* Ba2RuInO6 [Fm-3m, No. 225]: DFT (r2SCAN) (remark: not the ground state) a 8.216 Å
* HgTe [P3221]: DFT (PBEsol) a 4.512 Å, lattice parameter c 10.18 Å
* InAl3Sb4 [R3m]: hybrid DFT (HSE06) a 4.427 Å, lattice parameter c 43.43 Å, crystallographic density Dx 4.615 g/cc, average nearest-neighbour interatomic distance 2.686 Å, shortest interatomic distance d_min 2.661 Å
* hexagonal WSi2 [P6_222, No. 180], Bi_Si defect, 1-in-18 replacement: DFT (r2SCAN) a 4.651 Å, lattice parameter c 6.689 Å, mean dopant-site bond length (CN = 10) 2.766 Å, change in average atomic volume 4.311 %
* Cu2ZnSiSe4 [Pmn2_1, No. 31], Ni_Si defect, 1-in-4 replacement: DFT (r2SCAN) a 7.733 Å, b 6.754 Å, lattice parameter c 6.453 Å, mean dopant-site bond length (CN = 4) 2.325 Å, change in average atomic volume -0.289 %
* Mg3Hf3Zr [P6_3/m, No. 176]: DFT (r2SCAN) a 8.489 Å, lattice parameter c 4.967 Å
* ordered In0.375Al0.625P [R3m, No. 160]: DFT (r2SCAN) a 3.983 Å, lattice parameter c 78.25 Å
* Sc8BiSb5 [I-4, No. 82], Pb_Sb defect (site 1 of 2), 1-in-10 replacement: DFT (r2SCAN) a 8.767 Å, lattice parameter c 8.698 Å, mean dopant-site bond length (CN = 8) 3.044 Å, change in average atomic volume 0.468 %